Simulation summary

Compound  Space group  Case  Functional  Remark  Result
triclinic Ag₂BrICl₂  P1  -  PBEsol+D3(BJ)  doubtful: it includes the strain energy of another functional's geometry  E_mix (ref. Ag₂BrCl₃ and Ag₂BrI₃, both Pm) -4.122 meV per atom
tetragonal CdZnTe₂  P-4m2  -  DFT-HSE06  doubtful: it includes the strain energy of another functional's geometry  E_form -0.6 eV atom⁻¹
orthorhombic LiGeNO  Pmmn  -  DFT-HSE06  without LO-TO splitting  maximum zone-center phonon frequency (no LO-TO splitting) 787 cm^-1
Li  Im-3m  +1.2% uniaxial strain along [001]  PET-OMAD-S (machine-learned potential)  -  strain energy per atom 0.032 meV per atom; applied uniaxial stress (σ > 0 for tension) 0.019 GPa